Simulation summary

Li<sub>4</sub>CdIn<sub>3</sub>(201) (P-4m2)
functional: r2SCAN+rVV10
γ<sub>surf</sub>: 0.84 J m⁻²

InSbTe<sub>4</sub> (C2/m)
functional: HSE06+D3
ΔE<sub>f</sub>: -0.12 eV per atom

Ba3BiO (Pm-3m)
functional: r2SCAN
volume per atom: 32.3 Å³ per atom

Li<sub>2</sub>YTa<sub>2</sub>O<sub>7</sub> (I4/mmm)
functional: r2SCAN
incompressibility: 118 GPa

CdGaSbTe (Pca2<sub>1</sub>)
functional: r2SCAN+rVV10
calculated density: 5.72 g/cm³
E<sub>hull</sub> (compound itself excluded from the hull): 35 meV per atom
energy of cohesion: 2.74 eV per atom

HfCu (P4/nmm)
functional: rev-vdW-DF2
magnetization M: 0.00 μB/atom

CoPtAsO<sub>6</sub> (P-31c)
functional: r2SCAN+U
remark: without scattering by electrons or spins; metallic, and in good metals electrons carry most of the heat; the lattice part leaves out scattering by electrons, so may be too high
BTE-calculated LTC along the a axis at 300 K using r2SCAN+U: 16.70 W m-1 K-1
κ<sub>lat</sub>,b (300 K, BTE, r²SCAN+U): 16.70 W m-1 K-1
κ<sub>L</sub> along c at 300 K (r2SCAN+U, phonon BTE): 8.48 W m-1 K-1
largest eigenvalue of κ<sub>lat</sub> (r2SCAN+U, phonon BTE, T = 300 K): 16.70 W m-1 K-1
r2SCAN+U BTE mean phonon thermal conductivity at 300 K neglecting phonon-isotope scattering: 14.00 W m-1 K-1

Al<sub>8</sub>GeO<sub>14</sub> (Pmc2<sub>1</sub>)
functional: r2SCAN
volume per atom: 11.5 Å³ per atom

HgIn<sub>4</sub>Te<sub>3</sub> (C2/m)
functional: r2SCAN+rVV10
magnetization M: 0.00 μB/atom

CuAlGeS4 (I-4)
functional: r2SCAN+D4
incompressibility: 55 GPa

NbVCo(211) (Amm2)
functional: r2SCAN
γ<sub>surf</sub>: 2.85 J m⁻²

PbZrO<sub>4</sub> (P2/c), temperature: 900, bands: hse06, carriers: electrons, doping: 19
functional: r2SCAN's bands fitted to HSE06's (with spin-orbit coupling)
E<sub>g</sub> of the adopted band structure in HSE06 with spin-orbit interaction: 3.31 eV